First-principles data

According to HSE06 on r2SCAN+rVV10 geometries, NaCl-type GaN with 2.08% Li and 4.17% Hf substitution on the cation sublattice (fully relaxed, single Ga45Hf2LiN48 SQS) (remark: this method missed its lab check) has a calculated band gap (counting any defect levels) of 1.86 eV.
At the HSE06 level, a vacancy of O next to a vacancy of Zr in HfZrO4 (Pc) (on the O site with 1 Hf + 2 Zr neighbours at a mean 2.11 Å, net spin 1 μB at charge +1 and 0 μB at charge 0, in a metastable form at charge +1) shows a transition level above valence band (+1/0) of 0.94 eV and a transition level below conduction band (+1/0) of 4.68 eV.
At the r2SCAN level, the Zn-Cl pair (Zn on Cu's site and Cl on Cu's site) in Cu (Fm-3m) (108-site supercell, 2.87 Å apart, on lattice sites 2.53 Å apart, sharing 4 host neighbours) (remark: this method missed its lab check on indium's pairs in Cu and Ag) shows a binding energy (positive if they attract) of 0.003 eV.
At the ωB97M-V with measured sublimation enthalpies level, the reaction NiCp(NO)(g) + 5 O2(g) → Ni(s) + 5 CO2(g) + 3/2 H2(g) + 1/2 N2(g) + H2O(g) (remark: this method missed its lab check) shows a reaction enthalpy at 298 K of -25.21 eV.
According to PW6B95-D3(BJ)//ωB97X-D3(BJ), the product complex of the gas-phase ligand exchange Sb(N(CH3)2)3 + BH3 → SbH(N(CH3)2)2 + BH2N(CH3)2 (spin-zero state) (remark: not checked against measurements) has an enthalpy at 298 K relative to the separated reactants of -221.5 kJ/mol.
According to ωB97M-V//r2SCAN+rVV10, the reaction Mg* + Cl* + CH3SH(g) → Mg(SCH3)* + HCl(g) at a top Mg atom (originally bonded to 5 Cl) on (10-14) facet of MgCl2 (A = 1.56 nm² per surface cell) (remark: not checked against measurements) has a reaction energy of the ligand's uptake of 0.65 eV.
According to PBEsol on HSE06 geometries, the Li_Ga-S_N associate in GaN (charge +1, spin 1, about Cs symmetry, nucleus: Ga with 4 N at 1.92 to 1.98 Å, 1.98 Å from the atom with the most spin, mean of 2 alike) has a quadrupole coupling eQVzz/h of ⁶⁹Ga of 14.4 MHz and a net spin on the atom (in its Voronoi cell) of 0.003 electrons.
At the DD-PBE0 on HSE06 geometries level, the point defect Tc_Si in zinc-blende SiGe (an ordered alloy, charge 0, spin 1/2, about D2d symmetry, nucleus: Si with 4 Ge at 2.40 to 2.41 Å, 3.93 Å from the atom with the most spin, mean of 4 alike) shows a net spin on the atom (in its Voronoi cell) of 0.021 electrons.
According to r2SCAN+rVV10, the reaction Ga* + 3 F* + Hacnac(g) → Ga vacancy + GaF2(acnac)(g) + HF(g) (acnac = 4-iminopent-2-en-2-olate) at a top Ga atom (originally bonded to 5 F) on GaF3(01-12) surface at its five-coordinated site (A = 2.01 nm² per surface cell) (remark: this method missed its lab check on which materials etch) has an overall reaction energy per atom removed of 3.60 eV.
At the PBEsol (partly with r2SCAN force constants) + T-matrix level, the point defect Sc_Si in beta-Si3N4 (charge state -1) (remark: not checked against measurements; the defect's scattering is probably a little low; a charged defect's resonance can depend on the cell's size; this method makes the pure crystal's conductivity far too high) shows a lowest resonant phonon-scattering frequency (sharp or broad, from the scattering phase shifts) of 4.7 THz.
At the HSE06 level, the Ga_Al-Cu_i associate in alpha-Al2O3 (charge +3, spin 1, about C1 symmetry, nucleus: O with 1 Cu at 1.90 Å, 3 Al at 1.90 to 2.11 Å and 1 Ga at 2.20 Å, 1.9 Å from the atom with the most spin) shows a principal ¹⁷O hyperfine value (smallest in size) of -2.81 MHz, a principal ¹⁷O hyperfine value (middle in size) of -2.91 MHz, a principal ¹⁷O hyperfine value (largest in size) of -49.4 MHz and a core-polarization part of the isotropic ¹⁷O hyperfine coupling of 12.3 MHz.
At the r2SCAN level, the point defect Co_i in rhombohedral LaAlO3 (#167) shows a distance from the Co atom to its nearest neighbour, O (charge +3) of 1.79 Å, a distance from the Co atom to its nearest neighbour, O (charge +2) of 1.81 Å, a distance from the Co atom to its nearest neighbour, O (charge +1) of 1.90 Å and a distance from the Co atom to its nearest neighbour, O (charge 0) of 2.02 Å.
According to transition-state theory on rev-vdW-DF2 on r2SCAN+rVV10 geometries, one N2 molecule in SnO2 in non-crystalline form (remark: not checked against measurements; a learned potential made the glass; for the intact gas, which may also react with the glass; uncertain by an order of magnitude or more; a real film may be far more permeable; in some cells a lower path may be missing, or what the saddle joins is unconfirmed, or the top is approximate, as no saddle converged) has a log10 of the permeability in mol/(m s Pa) (dilute gas, 25 °C, median over 5 cells) of -99.8, a log10 of the permeability in mol/(m s Pa) (dilute gas, 200 °C, median over 5 cells) of -68.8 and a log10 of the permeability in mol/(m s Pa) (dilute gas, 400 °C, median over 5 cells) of -53.0.
According to HSE06 on r2SCAN+rVV10 geometries, the antipolar Pbca phase of Hf0.25Zr0.75O2 with Mg substituted on 3.12% of the cation sites and 1.56% of the O sites vacant for charge compensation (fully relaxed, single Zr24Hf7MgO63 SQS) (remark: not checked against measurements) has an energy relative to the polar Pca21 phase of -6.2 meV per formula unit.
At the HSE06 level, the point defect Au_Al in Al8SbAs7 (#216) (ordered alloy, 16e site, first shell of 3 As and 1 Sb atoms, mean neighbour distance 2.49 Å) (remark: spin-orbit coupling matters here, and is left out; less sure for a partly filled d or f shell) shows a transition level above valence band (+1/0) of 0.21 eV, a transition level below conduction band (+1/0) of 1.45 eV, a transition level above valence band (0/-1) of 0.57 eV and a transition level below conduction band (0/-1) of 1.10 eV.
At the r2SCAN+rVV10 level, isolated W(ads) on biaxially strained Pt(111) (ε = −1.5%, compressive) (remark: this method missed its lab check on metal adatoms; the program warned about an electronic state) shows an adsorption energy from the free atom (negative if bound) of -6.010 eV.
According to ωB97X-D3(BJ), the protolytic elimination of HF from NbHF4 + H2 to form NbH2F3 in the gas phase has a Nb-F distance (reacting bond in the first reactant) of 1.86 Å, a Nb-F Mayer bond order (reacting bond in the first reactant) of 0.95, a Hirshfeld charge on the Nb in the first reactant of 1.05 e, a H-H distance (reacting bond in the second reactant) of 0.76 Å and a H-H Mayer bond order (reacting bond in the second reactant) of 1.00.
At the HSE06 on r2SCAN geometries level, a Ga atom (bonded to 5 O at 1.83 to 2.01 Å) in amorphous InGaZnO_x (In/Ga/Zn molar ratio 1/2/1) (defect-free quenched configuration #8) (remark: such values missed their lab check; a learned potential made the glass) shows a quadrupole coupling C_Q of ⁷¹Ga of -8.9 MHz.
At the HSE06 level, an O vacancy near the interface of Al2O3 on cation-terminated In0.5Ga0.5As(001) (1.0 Å into the amorphous Al2O3 from interface 1, the upper cation-terminated (001) face of In0.5Ga0.5As against Al2O3, total charge 0, reaction: the O vacancy + H2 → 2 H on its cations) (remark: one path at one site in one model; not checked against measurements) shows a forward barrier of 0.38 eV, a reverse barrier of 1.70 eV and a reaction energy (final less initial state) of -1.32 eV.
According to r2SCAN, the In_Cd-H_i associate in CdTe (charge state 0) (remark: such values missed their lab check, which had only other elements) has an initial-state Te 3d binding-energy shift from the perfect crystal (mean over 3 atoms 2.9 Å from the defect's centre) of 0.13 eV, an initial-state Cd 3d binding-energy shift from the perfect crystal (mean over 3 atoms 3.7 Å from the defect's centre) of -0.03 eV, an initial-state Te 3d binding-energy shift from the perfect crystal (one atom 3.8 Å from the defect's centre) of -0.25 eV, an initial-state Te 3d binding-energy shift from the perfect crystal (mean over 3 atoms 4.4 Å from the defect's centre) of -0.01 eV, an initial-state Cd 3d binding-energy shift from the perfect crystal (mean over 2 atoms 4.9 Å from the defect's centre) of 0.05 eV and an initial-state Cd 3d binding-energy shift from the perfect crystal (mean over 3 atoms 5.6 Å from the defect's centre) of -0.08 eV.
At the rev-vdW-DF2 level, the surface reaction Si3H8_ad → SiH3SiH2SiH2_ad + H_ad on Si-terminated Mo3Si(110) in the presence of 7.4 coadsorbed Br per nm² (lateral cell area: 1.35 nm²) (remark: this method missed its lab check on clean surfaces' barriers; the layer rearranges into a higher form than its reference, and a lower one may exist; only an estimate, as no saddle converged) shows a reverse activation barrier from the separately adsorbed products of 0.82 eV and an energy of the transition state relative to the gas-phase reactant of 0.66 eV.
At the HSE06 level, the Sn_Si-Co_i associate in Si (charge +1, spin 1, about C2v symmetry, nucleus: Co with 9 Si at 2.40 to 2.77 Å and 1 Sn at 2.85 Å, part of the defect and with the most spin) (remark: transition-metal guests' couplings missed their lab check; the orbital term is left out, and may be large) shows an isotropic ⁵⁹Co hyperfine coupling a of -120 MHz and an axial ⁵⁹Co hyperfine coupling b (A∥ = a + 2b) of -1.22 MHz.
At the rev-vdW-DF2 level, breakdown of CCHCHC already adsorbed on Al-terminated Ni2Al3(10-11) into CHCHC* and adsorbed C (remark: not checked against measurements) shows a reaction energy (each species adsorbed separately) of -0.36 eV.
At the DD-r2SCAN level, Zr on Mg's site in MgO (Fm-3m) (net spin 0 μB at charge +2 and 1 μB at charge +1) (remark: such values missed their lab check) shows an emission width at 0 K (hole capture at charge +1) of 0.77 eV.
At the rev-vdW-DF2//r2SCAN+rVV10 level, the removal of one surface atom as SiF4(g) on α-quartz SiO2(0001) with 9.7 F per nm², after adsorbing 2.8 HF per nm² (1.44 nm² cell) (remark: not checked against measurements; a rebuilt layer, which a real surface needn't reach; an upper bound) shows a removal energy (at the easiest site found, with any ligands taken from the surface) of 2.48 eV.
According to HSE06, the nitrogen vacancy with an added hydrogen atom near the interface of SiO2 deposited on GaN(1-100) (0.5 Å from interface 1 on the GaN side) (remark: one site in one model; the defect moves or rebonds away from this site; includes a wider rearrangement of the stack; the passivant doesn't stay bonded at the defect; its depth differs with its charge; not checked against measurements) has a binding energy (positive if bound) relative to interstitial H 5.7 Å into the GaN (Fermi level at the VBM of GaN) of 0.02 eV.
According to r2SCAN+rVV10, perovskite BaZrO3 with 1 Ge for Zr in 8 formula units (stress-free, space group Pm-3m, pseudocubic axes a ≤ b ≤ c) (remark: not checked against measurements; its symmetry isn't settled) has a lattice constant a of 4.160 Å, a lattice constant b of 4.160 Å, a lattice constant c of 4.160 Å, a volume per formula unit of 71.98 Å³ and a mean bond angle at the anions that join octahedra of 180.0 degrees.
At the r2SCAN on HSE06 geometries level, interstitial H next to interstitial O in cubic Y2O3 (Ia-3) (charge 0, spin 1/2, about C1 symmetry, nucleus: O with 1 O at 2.23 Å and 4 Y at 2.25 to 2.35 Å, 2.23 Å from the atom with the most spin) (remark: this charge is never the stable one; in a test radical the isotropic part was over 25% off the all-electron value) shows an isotropic ¹⁷O hyperfine coupling a of -77.5 MHz and an axial ¹⁷O hyperfine coupling b (A∥ = a + 2b) of -53.3 MHz.
According to RPBE//rev-vdW-DF2, COOH adsorbed on Rh(211) precovered with 5.6 Cl per nm² (1.07 nm² cell) (remark: the same calculation in rev-vdW-DF2 missed its lab check on clean surfaces; the layer rearranges into a higher form than its reference, and a lower one may exist) has a formation energy (against H2O(g), CH4(g) and H2(g)) of 2.78 eV and a change in adsorption energy from the clean surface (positive if weaker) of 1.09 eV.
According to r2SCAN, GB diffusion of B in fcc Ir, Σ9 (221)[1-10] symmetric tilt boundary (remark: this method missed its lab check) has a segregation energy from its most stable site in bulk Ir (negative if bound) of -1.74 eV.
At the HSE06-D3(BJ) on r2SCAN+rVV10 geometries level, a bilayer of ZrSSe (S-Zr-Se from the bottom) on PtSe2 midway between AbC AbC and AbC BcA stacking (sites lettered from the bottom, anions in capitals, strained to a common lattice) (remark: not checked against measurements) shows an electrostatic potential step (vacuum above minus below) of -48.5 mV.
At the RPBE//r2SCAN+rVV10 level, the removal of one surface atom as GeH(g) on Ge(100)-(2×1)-H with H–Ge–Ge–H dimers, after uptake of 1.6 O per nm² (A = 1.28 nm² per surface cell) (remark: not checked against measurements; a rebuilt layer, which a real surface needn't reach; an upper bound) shows a removal energy (at the easiest site found, with any ligands taken from the surface) of 4.14 eV.